alpha-Al2O3 (R-3c), Re on Al's site, charge +2, spin 1, about C1 symmetry, nucleus: Al with 6 O at 1.84 to 1.96 Å, 3.33 Å from the atom with the most spin, the lower in axial coupling's size of 2 such by DD-PBE0 on HSE06 geometries (remark: the isotropic part lacks core polarization) → ²⁷Al Fermi contact coupling A_iso 6.57 MHz, ²⁷Al dipolar hyperfine coupling b (A_∥ = a_iso + 2b) 0.99 MHz
2H-aluminum nitride, Zr_Al defect, charge 0, spin 1/2, about Cs symmetry, nucleus: Al with 4 N at 1.85 to 1.90 Å, 3.2 Å from the atom with the most spin, mean of 2 alike by hybrid DFT (HSE06) (remark: the isotropic part lacks core polarization) → ²⁷Al Fermi contact coupling A_iso 17.9 MHz, ²⁷Al dipolar hyperfine coupling b (A_∥ = a_iso + 2b) 1.29 MHz